1. LaHgSi (space group P63/mmc): r²SCAN C33 114.4 GPa, C44 51.40 GPa, Poisson's ratio (Voigt–Reuss–Hill average) 0.234, polycrystalline longitudinal elastic wave velocity v_l 4.262 km s⁻¹, shear sound speed (polycrystalline) 2.512 km s⁻¹, θ_D from the mean sound velocity 284.0 K
2. La₂CoSn (space group R3m, no. 160): GGA-PBEsol C33 56.74 GPa, C44 43.93 GPa, Poisson's ratio (Voigt–Reuss–Hill average) 0.283, polycrystalline longitudinal elastic wave velocity v_l 3.389 km s⁻¹, shear sound speed (polycrystalline) 1.863 km s⁻¹, θ_D from the mean sound velocity 214.7 K
3. Hf2Ti3Ir (space group R-3m): GGA-PBEsol C33 270.1 GPa, C44 57.40 GPa, Poisson's ratio (Voigt–Reuss–Hill average) 0.329, polycrystalline longitudinal elastic wave velocity v_l 4.575 km s⁻¹, shear sound speed (polycrystalline) 2.309 km s⁻¹, θ_D from the mean sound velocity 297.2 K
4. WMoO₆ (space group R3m, no. 160): revPBE0 C33 188.7 GPa, C44 14.44 GPa, Poisson's ratio (Voigt–Reuss–Hill average) 0.422, polycrystalline longitudinal elastic wave velocity v_l 5.170 km s⁻¹, shear sound speed (polycrystalline) 1.903 km s⁻¹, θ_D from the mean sound velocity 265.6 K
5. HfTe (space group P-6m2): r²SCAN C33 207.2 GPa, C44 108.5 GPa, Poisson's ratio (Voigt–Reuss–Hill average) 0.262, polycrystalline longitudinal elastic wave velocity v_l 4.195 km s⁻¹, shear sound speed (polycrystalline) 2.382 km s⁻¹, θ_D from the mean sound velocity 275.8 K
6. Sr₂Co₂GaGe (space group P4mm, no. 99): GGA-PBEsol C33 14.57 GPa, C44 25.03 GPa, Poisson's ratio (Voigt–Reuss–Hill average) 0.186, polycrystalline longitudinal elastic wave velocity v_l 3.250 km s⁻¹, shear sound speed (polycrystalline) 2.018 km s⁻¹, θ_D from the mean sound velocity 236.8 K
7. TaV₂C₂ (space group R-3m, no. 166): GGA-PBEsol C33 445.8 GPa, C44 105.4 GPa, Poisson's ratio (Voigt–Reuss–Hill average) 0.265, polycrystalline longitudinal elastic wave velocity v_l 6.875 km s⁻¹, shear sound speed (polycrystalline) 3.886 km s⁻¹, θ_D from the mean sound velocity 580.7 K
8. Ca₂ZnPtN (space group P4/mmm, no. 123): GGA-PBEsol C33 178.3 GPa, C44 45.93 GPa, intraband plasma frequency ω_p (isotropic average) 4.432 eV, intraband plasma frequency ω_p (E ∥ ab) 4.186 eV, Drude ħω_p (c-axis component) 4.885 eV, direction-averaged ρλ 14.42 10⁻¹⁶ Ω m²